AuGaO2 in R-3m was studied in HSE06 hybrid DFT, where its volume equals 12.0 Å³/atom.